{"compound": "MgBi2O6", "space_group": "P42/mnm, No. 136", "system": "substitutional Pb on the Bi site (PbBi), 1-in-8 replacement", "method": "DFT-r2SCAN", "substitution energy [eV]": 1.75}
{"compound": "HfTaNi6", "space_group": "P-6m2, No. 187", "system": "substitutional Pd on the Ni site (PdNi) (site 1 of 2), 1-in-18 replacement", "method": "DFT-PBEsol", "substitution energy [eV]": -0.05}
{"compound": "CoPt3", "space_group": "Pm-3m, No. 221", "system": "substitutional Ni on the Co site (NiCo), 1-in-8 replacement", "method": "HISS", "remark": "doubtful: the cells may be in different spin or electronic states, so their differences needn't come from the stated change", "net magnetic moment of the simulation cell (spin only) [μ_B]": 26.8}
{"compound": "YMn2Si", "space_group": "R3m, No. 160", "system": "neutral vacant Mn site (VMn) (site 1 of 2), 32 atoms/cell", "method": "DFT-r2SCAN", "electronic DOS in a window of about ±0.4 eV centered on the Fermi energy [states/eV per atom]": 0.691}